With rSCAN, we obtain for Sc2SbSe (space group P-6m2, No. 187) a density of electronic states g(E) within roughly 0.2 eV on either side of the Fermi level of 0.455 states/eV per atom and a mean carrier speed at the Fermi energy of 4.378 10⁵ m/s.

Calculations on strontium platinum phosphide (SrPtP2) (space group P2/m, No. 10) (at the lattice parameters of SrPtAs2) with PBEsol (remark: without LO-TO splitting) yield a highest Γ-point phonon frequency of 318 cm^-1.

Calculations on 8H-silicon carbide (space group P63mc, No. 186) (-1.5% [1-100] uniaxial strain) with r²SCAN0 yield a calculated direct band gap of 4.802 eV. In the lab, unstrained SiC (3C, F-43m) shows a smallest direct gap of 6.0 eV (298 K).

With r²SCAN+rVV10, we obtain for InAl4SbAs4 (space group R3m, No. 160) a calculated electronic band gap of 1.0 eV.

With PBEsol, we obtain for Nb2CSi (space group Pmm2) a density of electronic states g(E) within roughly 0.2 eV on either side of the Fermi level of 0.623 states/eV per atom, a mean carrier speed at the Fermi energy of 2.608 10⁵ m/s, a shear modulus (VRH average) of 59.83 GPa, a VRH Young's modulus of 162.6 GPa, an orientationally averaged unscreened plasma frequency of 3.131 eV and a direction-averaged ρλ of 18.11 10⁻¹⁶ Ω m².

Calculations on intermetallic Ta3Mo2 (space group I4/mmm, No. 139) with PBEsol yield a mean atomic volume of 17 Å^3/atom.

Calculations on InTaO4 (indium tantalate) (space group I41/a, No. 88) with MACE-MPA-0+D3(BJ) (machine-learned potential) yield a lowest ω_opt(Γ) (< 0 if imaginary) of -43.80 cm^-1.

With PBEsol, we obtain for intermetallic CoNi2Mn (space group R-3m, No. 166) a lowest ω_opt(Γ) (< 0 if imaginary) of 117.2 cm^-1.

Calculations on CaZrO3 (calcium zirconate) (space group R3c, No. 161) with SG4 yield a hole conductivity effective mass (directional harmonic mean) of 2.116 m0.

Calculations on molybdenum nitride (Mo4N3) (space group I4/mmm, No. 139) with AM05 yield a mean atomic volume of 11 Å^3/atom.

Calculations on potassium strontium magnesium phosphide (K2SrMgP2) (space group P-4m2, No. 115) with PBEsol yield a C33 of 45.68 GPa, a C44 of 8.47 GPa, a ν_H of 0.288, a longitudinal wave speed c_L in a polycrystal of 4.332 km s⁻¹, a transverse acoustic velocity v_T in polycrystalline form of 2.365 km s⁻¹ and a Debye temperature from elastic constants of 254.5 K.

Calculations on GaNbO4 (gallium niobate) (space group Pnc2, No. 30) with r2SCAN yield a lowest ω_opt(Γ) (< 0 if imaginary) of 119.2 cm^-1, an orientation-averaged phonon thermal conductivity at room temperature of 5.178 W/m·K and an average κ_L at room temperature (isotopically pure) of 5.186 W/m·K.